Cd4MgSe2Te3 (space group R3m) by PET-MAD-S 1.6+D3(BJ) (machine-learned potential) -> VRH shear modulus G 13.35 GPa, VRH Young's modulus 36.24 GPa, elastic modulus C11 63.99 GPa, elastic modulus C12 31.84 GPa, elastic modulus C13 30.17 GPa, elastic modulus C33 67.94 GPa
Mg2NiAu4 (space group I4/mmm) by PET-OMat-S (machine-learned potential) -> VRH shear modulus G 37.33 GPa, VRH Young's modulus 99.73 GPa, elastic modulus C11 154.8 GPa, elastic modulus C12 71.73 GPa, elastic modulus C13 85.05 GPa, elastic modulus C33 120.7 GPa
Ca2AuP (space group Fm-3m) by DFT-PBEsol -> VRH shear modulus G 35.36 GPa, VRH Young's modulus 88.85 GPa, elastic modulus C11 131.9 GPa, elastic modulus C12 25.17 GPa, elastic modulus C44 26.68 GPa
In3Ga (space group Pm-3m) by PET-OMAD-S (machine-learned potential) -> VRH shear modulus G 6.49 GPa, VRH Young's modulus 18.61 GPa, elastic modulus C11 49.33 GPa, elastic modulus C12 44.80 GPa, elastic modulus C44 12.70 GPa, Poisson's ratio (Voigt–Reuss–Hill average) 0.433
In2SeMoO8 (space group Cmmm) by MACE-MPA-0 (machine-learned potential) -> VRH shear modulus G 63.76 GPa, VRH Young's modulus 166.8 GPa, Poisson's ratio (Voigt–Reuss–Hill average) 0.308, longitudinal acoustic velocity (polycrystalline average) 6.286 km s⁻¹, isotropic aggregate VS 3.313 km s⁻¹, Debye temperature from elastic wave velocities 472.8 K
Mg2TeO5 (space group Cmcm) by DFT-PBEsol (remark: doubtful: two programs disagree under PBEsol) -> VRH shear modulus G 61.82 GPa, VRH Young's modulus 159.1 GPa, Poisson's ratio (Voigt–Reuss–Hill average) 0.287, isotropic aggregate VS 3.781 km s⁻¹, Debye temperature from elastic wave velocities 543.9 K
CuHg2AlS4 (space group I-42m) by MACE-MPA-0 (machine-learned potential) -> VRH shear modulus G 22.10 GPa, VRH Young's modulus 58.91 GPa, elastic modulus C11 73.00 GPa, elastic modulus C12 48.05 GPa, elastic modulus C13 51.47 GPa, elastic modulus C33 83.78 GPa
CuHg2GaTe4 (space group I-4) by PET-OMat-S (machine-learned potential) -> VRH shear modulus G 17.65 GPa, VRH Young's modulus 46.12 GPa, elastic modulus C11 54.52 GPa, elastic modulus C12 34.17 GPa, elastic modulus C13 31.80 GPa, elastic modulus C33 52.87 GPa
KNaLi2Be4Sb2P2 (space group Cm) by PET-OMAD-S (machine-learned potential) -> VRH shear modulus G 23.42 GPa, VRH Young's modulus 59.61 GPa, maximum phonon frequency at Γ (simulation cell) 608.4 cm⁻¹, Poisson's ratio (Voigt–Reuss–Hill average) 0.272, longitudinal acoustic velocity (polycrystalline average) 4.871 km s⁻¹, isotropic aggregate VS 2.724 km s⁻¹
CsAgO2 (space group C2/c) by SevenNet-l3i5 (machine-learned potential) -> VRH shear modulus G 8.74 GPa, VRH Young's modulus 23.40 GPa, Poisson's ratio (Voigt–Reuss–Hill average) 0.338, longitudinal acoustic velocity (polycrystalline average) 2.845 km s⁻¹, isotropic aggregate VS 1.406 km s⁻¹, Debye temperature from elastic wave velocities 159.4 K
InGa4AlP6 (space group P3m1) by PET-OMat-S (machine-learned potential) -> VRH shear modulus G 44.35 GPa, VRH Young's modulus 110.7 GPa, elastic modulus C11 137.8 GPa, elastic modulus C12 43.32 GPa, elastic modulus C13 35.42 GPa, elastic modulus C33 154.2 GPa
ScRh3C (space group Pm-3m) by DFT-PBEsol -> VRH shear modulus G 100.6 GPa, VRH Young's modulus 264.8 GPa, elastic modulus C11 400.9 GPa, elastic modulus C12 159.8 GPa, elastic modulus C44 89.11 GPa, Poisson's ratio (Voigt–Reuss–Hill average) 0.316
Ba3TiZr2O9 (space group P-3m1) by DFT-PBEsol -> VRH shear modulus G 102.0 GPa, VRH Young's modulus 254.4 GPa, elastic modulus C11 301.3 GPa, elastic modulus C12 99.42 GPa, elastic modulus C13 104.1 GPa
TiCo4Pt (space group F-43m) by EAM (force field) -> VRH shear modulus G 74.65 GPa, VRH Young's modulus 199.7 GPa, elastic modulus C11 282.5 GPa, elastic modulus C12 166.4 GPa, elastic modulus C44 88.35 GPa, Poisson's ratio (Voigt–Reuss–Hill average) 0.338
SrAg2GeS2Se2 (space group C2) by PET-OMat-S (machine-learned potential) -> VRH shear modulus G 12.40 GPa, VRH Young's modulus 33.06 GPa, Poisson's ratio (Voigt–Reuss–Hill average) 0.333, longitudinal acoustic velocity (polycrystalline average) 3.155 km s⁻¹, isotropic aggregate VS 1.577 km s⁻¹, Debye temperature from elastic wave velocities 180.4 K
Ga2Al4P3As3 (space group P3m1) by PET-MAD-S 1.6 (machine-learned potential) -> VRH shear modulus G 44.21 GPa, VRH Young's modulus 110.5 GPa, elastic modulus C11 138.4 GPa, elastic modulus C12 48.77 GPa, elastic modulus C13 31.64 GPa, elastic modulus C33 163.1 GPa
Ti6MoW3Al2 (space group I4mm) by EAM (force field) (remark: doubtful: it relaxed to a cell whose proportions differ from the given one's by over 8%) -> VRH shear modulus G 57.68 GPa, VRH Young's modulus 152.9 GPa, maximum phonon frequency at Γ (simulation cell) 287.1 cm⁻¹, alloy formation enthalpy from the P4/mmm parent compounds Ti3Mo2Al and Ti3W2Al -0.255 meV atom⁻¹, Poisson's ratio (Voigt–Reuss–Hill average) 0.326, longitudinal acoustic velocity (polycrystalline average) 5.264 km s⁻¹
ordered Mg0.5Cd0.5S (space group I-42d) by DFT-PBEsol -> VRH shear modulus G 17.68 GPa, VRH Young's modulus 48.25 GPa, elastic modulus C11 71.84 GPa, elastic modulus C12 52.88 GPa, elastic modulus C13 53.06 GPa
AgYTe2 (space group R3m) by vdW-DF-cx -> VRH shear modulus G 6.96 GPa, VRH Young's modulus 19.50 GPa, elastic modulus C11 45.67 GPa, elastic modulus C12 32.87 GPa, elastic modulus C13 23.63 GPa
NaYPoTe (space group R-3m) by PET-MAD-S 1.6+D3(BJ) (machine-learned potential) -> VRH shear modulus G 20.77 GPa, VRH Young's modulus 51.18 GPa, elastic modulus C11 69.13 GPa, elastic modulus C12 17.97 GPa, elastic modulus C13 17.85 GPa, elastic modulus C33 46.10 GPa
NaTlSe2 (space group R-3m) by DFT-PBEsol -> VRH shear modulus G 17.06 GPa, VRH Young's modulus 44.37 GPa, elastic modulus C11 64.18 GPa, elastic modulus C12 35.32 GPa, elastic modulus C13 22.05 GPa, elastic modulus C33 52.12 GPa
WTaNb2C2 (space group P3m1) by PET-OMAD-S (machine-learned potential) -> VRH shear modulus G 85.51 GPa, VRH Young's modulus 227.8 GPa, elastic modulus C11 401.5 GPa, elastic modulus C12 121.3 GPa, elastic modulus C13 149.6 GPa, elastic modulus C33 391.7 GPa
Y4AgAu3Te2 (space group Imm2) by MACE-MPA-0 (machine-learned potential) -> VRH shear modulus G 20.64 GPa, VRH Young's modulus 56.13 GPa, maximum phonon frequency at Γ (simulation cell) 196.6 cm⁻¹, alloy formation enthalpy from the P-6m2 parent compounds Y2Ag2Te and Y2Au2Te -10.69 meV atom⁻¹, Poisson's ratio (Voigt–Reuss–Hill average) 0.360, longitudinal acoustic velocity (polycrystalline average) 3.420 km s⁻¹
Sr2AuP (space group R3m) by DFT-PBEsol -> VRH shear modulus G 16.72 GPa, VRH Young's modulus 43.18 GPa, elastic modulus C11 58.52 GPa, elastic modulus C12 25.83 GPa, elastic modulus C13 22.39 GPa